DFT results

HSE06 hybrid DFT predicts that K3CuO2 in P42/mnm has a theoretical band gap of 3.28 eV. G0W0 with the Wannier-Mott model (from r2SCAN) predicts that Li4SrP2 in R-3m has an energy of the lowest direct exciton by G0W0 and the Bethe-Salpeter equation of 2.86 eV.